Calculated properties

Ta₂TiN [P4/nmm, tetragonal]
functional: HISS
cell volume per atom: 14.0 Å³ per atom

Ag₃SbO₄ [P4̄3n, cubic], -1% uniaxial strain parallel to [110]
functional: DFT-PBEsol
cell volume per atom: 14.9 Å³ per atom

TaK₇O₆ [R3, rhombohedral]
functional: optB88-vdW
cell volume per atom: 17.9 Å³ per atom

PdCu2Sn2 [P-6m2]
functional: rVV10
cell volume per atom: 19.2 Å³ per atom

Zn₂HgBeTe₄ [I4̄, tetragonal]
functional: DFT-PBEsol
cell volume per atom: 27.7 Å³ per atom

GaZn₂NaO₄ [I4̄2m, tetragonal], ε_biax = -1% in the (110) plane
functional: PBEsol+U
cell volume per atom: 11.5 Å³ per atom

Nb₃Se₂Te₄ [P3m1, trigonal]
functional: DFT (LDA)
cell volume per atom: 24.1 Å³ per atom

In₄N₃As [Pmm2, orthorhombic]
functional: DFT-PBEsol
cell volume per atom: 18.0 Å³ per atom

CuLa₂CaSr [P4/mmm, tetragonal]
functional: DFT-PBEsol
cell volume per atom: 36.8 Å³ per atom

PtMg₂ [C2/c, monoclinic]
functional: PET-OMAD-S (machine-learned potential)
cell volume per atom: 16.6 Å³ per atom

Na₂RbH₃ [Immm, orthorhombic], +0.75% uniaxial strain parallel to [001]
functional: DFT-HSE06
cell volume per atom: 18.6 Å³ per atom

TiSi₃C₄ [R3m, rhombohedral], external pressure of 8 GPa
functional: DFT-PBEsol
cell volume per atom: 10.6 Å³ per atom